Computed values

* α-cristobalite SiO2(101) with 4.9 single silanols per nm², reaction O-H* + SiMe3(NMe2) + NH3 → O-SiMe3* + HNMe2 + NH3 (first ligand exchange), 1.63 nm² cell: ωB97M-V//r2SCAN+rVV10 with a CCSD(T) cluster correction (remark: not checked against measurements) ΔE$_{coads}$, both molecules before reaction, negative means bound -1.54 eV, reaction energy from separated reactants to separated products -0.93 eV, E$_{rxn}$ with the gaseous product still adsorbed, relative to the separated reactants -2.13 eV, total desorption energy for the two gaseous byproducts 1.19 eV